* HfZrSnS₃Se₃ [No. 8]: r2SCAN+D3(BJ) ρ 5.472 g/cm³, mean nearest-neighbor separation 2.581 angstrom, cell length a 19.45 angstrom, b lattice parameter 3.713 angstrom, cell length c 6.065 angstrom, β (conventional cell) 90.92 °
* Cu₂PbS₂Te [No. 44]: PBEsol ρ 6.369 g/cm³, mean nearest-neighbor separation 2.380 angstrom, cell length a 3.898 angstrom, b lattice parameter 13.45 angstrom, cell length c 5.233 angstrom, mean Pb-site bond distance (CN = 2) 2.819 angstrom